DFT results

According to LDA on r2SCAN geometries, slip by 1/2[1-10] on (111) in InP (F-43m) (in the glide set) (remark: not checked against measurements) has a unstable stacking fault energy (relaxed only along the normal) of 3265 mJ/m².

According to PBEsol on r2SCAN geometries, slip along [100] on the (001) plane of WSi2 (I4/mmm) (cut between adjacent atomic planes with a spacing of 1.32 Å) (remark: not checked against measurements) has a unstable stacking fault energy (relaxed only along the normal) of 3389 mJ/m².

At the LDA on r2SCAN geometries level, the γ-line for a rigid shift of 1/6[11-2] on the (111) plane of Ag (Fm-3m) (3% out-of-plane tensile strain, with work against the resulting constant stress counted in the energy) (remark: not checked against measurements) shows a unstable stacking fault energy (relaxed only along the normal) of 103 mJ/m² and a fault energy after the whole slip (relaxed only along the normal) of 19.3 mJ/m².

At the LDA on r2SCAN geometries level, the γ-line for a rigid shift of 1/2[1-10] on the (110) plane of InAs (F-43m) (remark: not checked against measurements) shows a unstable stacking fault energy (relaxed only along the normal) of 1033 mJ/m².

According to LDA on r2SCAN geometries, the γ-line for a rigid shift of 1/2[1-10] on the (111) plane of BAs (F-43m) (shuffle set, free-hole concentration of 10×10²⁰ cm⁻³) (remark: not checked against measurements) has a unstable stacking fault energy (relaxed only along the normal) of 2983 mJ/m².

According to LDA on r2SCAN geometries, the γ-line for a rigid shift of 1/2[1-11] on the (110) plane of Nb (Im-3m) (normal strain of −3% across the plane (negative = compressive), σ_⊥ held at the resulting value and its work included) (remark: not checked against measurements) has a unstable stacking fault energy (relaxed only along the normal) of 830 mJ/m².

At the RPBE on r2SCAN geometries level, slip along [100] on the (001) plane of NiSi2 (Fm-3m) (1.39 Å between the planes across the cut, 3% out-of-plane tensile strain, constant-stress enthalpy including the work term of the normal load) (remark: not checked against measurements) shows a unstable stacking fault energy (also relaxed sideways) of 1231 mJ/m².

At the PBEsol on r2SCAN geometries level, slip by 1/2[1-10] on (111) in GaAs (F-43m) (in the glide set) (remark: not checked against measurements) shows a unstable stacking fault energy (relaxed only along the normal) of 3351 mJ/m².

At the LDA on r2SCAN geometries level, the γ-line for a rigid shift of 1/2[1-10] on the (110) plane of AlN (F-43m) (remark: not checked against measurements) shows a unstable stacking fault energy (relaxed only along the normal) of 3262 mJ/m².

At the LDA on r2SCAN geometries level, the γ-line for a rigid shift of 1/2[1-10] on the (111) plane of ZnTe (F-43m) (shuffle set, ε_xx = ε_yy = −2% with x and y in the slip plane) (remark: not checked against measurements) shows a unstable stacking fault energy (also relaxed sideways) of 638 mJ/m².

At the LDA on r2SCAN geometries level, slip by 1/2[1-11] on (110) in CuAl2 (I4/mcm) (between atomic planes 1.35 Å apart) (remark: not checked against measurements) shows a unstable stacking fault energy (relaxed only along the normal) of 1191 mJ/m².

According to RPBE on r2SCAN geometries, slip by [010] on (001) in Cu3Ge (Pmmn) (between atomic planes 1.48 Å apart, axes b < c < a) (remark: not checked against measurements) has a unstable stacking fault energy (relaxed only along the normal) of 1011 mJ/m².

According to PBEsol on r2SCAN geometries, the γ-line for a rigid shift of 1/2[1-10] on the (111) plane of InSb (F-43m) (shuffle-set slip, ε_zz = +3% (z along the slip-plane normal), with the work term for the corresponding constant stress) (remark: not checked against measurements) has a unstable stacking fault energy (also relaxed sideways) of 585 mJ/m².

According to PBEsol on r2SCAN geometries, the γ-line for a rigid shift of 1/2[11-1] on the (112) plane of Mo (Im-3m) (remark: not checked against measurements) has a unstable stacking fault energy (relaxed only along the normal) of 1525 mJ/m².

At the r2SCAN meta-GGA level, the γ-line for a rigid shift of 1/2[1-10] on the (111) plane of Pt3Ti (Pm-3m) (cut between adjacent atomic planes with a spacing of 2.26 Å) (remark: not checked against measurements) shows a unstable stacking fault energy (also relaxed sideways) of 687 mJ/m² and a fraction of the slip at the energy's maximum (also relaxed sideways) of 0.66.

According to LDA on r2SCAN geometries, the γ-line for a rigid shift of 1/6[11-2] on the (111) plane of Ru (Fm-3m) (slip on the plane next to an existing intrinsic fault, twin nucleation) (remark: not checked against measurements) has a unstable stacking fault energy (relaxed only along the normal, relative to the perfect crystal) of 255 mJ/m² and a fault energy after the whole slip (relaxed only along the normal, relative to the perfect crystal) of -413 mJ/m².

According to LDA on r2SCAN geometries, slip along [10-1] on the (010) plane of HfSi2 (Cmcm) (glide-plane interlayer distance 1.55 Å, c the shortest and b the longest cell axis) (remark: not checked against measurements) has a unstable stacking fault energy (relaxed only along the normal) of 1605 mJ/m².

According to HSE06 on r2SCAN geometries, the γ-line for a rigid shift of 1/2[1-10] on the (111) plane of GaSb (F-43m) (on the shuffle plane, electron density n_e = 2×10²⁰ /cm³ (free carriers)) (remark: not checked against measurements; the cell has little or no gap) has a unstable stacking fault energy (also relaxed sideways) of 956 mJ/m².

According to r2SCAN meta-GGA, the γ-line for a rigid shift of 1/3[-12-10] on the (10-10) plane of BeO (P63mc) (interplanar spacing at the slip plane 1.55 Å, 2% biaxial compressive strain in the slip plane) (remark: not checked against measurements) has a unstable stacking fault energy (relaxed only along the normal) of 2598 mJ/m², a fraction of the slip at the energy's maximum (relaxed only along the normal) of 0.5 and a greatest restoring stress (relaxed only along the normal) of 33.15 GPa.

According to LDA on r2SCAN geometries, the γ-line for a rigid shift of 1/2[1-10] on the (111) plane of SiC (F-43m) (shuffle set, ε_xx = ε_yy = −2% with x and y in the slip plane) (remark: not checked against measurements) has a unstable stacking fault energy (relaxed only along the normal) of 3752 mJ/m².

At the PBEsol on r2SCAN geometries level, the γ-line for a rigid shift of 1/2[1-10] on the (111) plane of AlSb (F-43m) (on the shuffle plane, electron density n_e = 2×10²⁰ /cm³ (free carriers)) (remark: not checked against measurements) shows a unstable stacking fault energy (relaxed only along the normal) of 767 mJ/m².

According to PBEsol on r2SCAN geometries, slip along [100] on the (001) plane of CoSi2 (Fm-3m) (slip between atomic layers 1.29 Å apart, 3% compression along the plane normal, energies as enthalpies at fixed normal stress) (remark: not checked against measurements) has a unstable stacking fault energy (also relaxed sideways) of 2139 mJ/m².

According to HSE06 on r2SCAN geometries, slip along [010] on the (100) plane of Ga2O3 (C2/m) (slip between neighbouring atomic layers 1.82 Å apart, cell setting with b < c < a) (remark: not checked against measurements) has a unstable stacking fault energy (also relaxed sideways) of 1098 mJ/m².

At the r2SCAN meta-GGA level, the γ-line for a rigid shift of 1/2[1-11] on the (110) plane of CuPd (Pm-3m) (remark: not checked against measurements) shows a unstable stacking fault energy (also relaxed sideways) of 443 mJ/m² and a fraction of the slip at the energy's maximum (also relaxed sideways) of 0.5.